Computed values

Mg₃Au₂Al (Immm, #71) by r2SCAN (remark: metallic, and in good metals electrons carry most of the heat) -> ratio of bulk modulus to shear modulus 2.54, speed of longitudinal sound waves 3.98 km/s, transverse speed of sound 2.02 km/s, mean sound velocity vm 2.27 km/s, ΘD 252 K, κ_min 0.62 W/m-K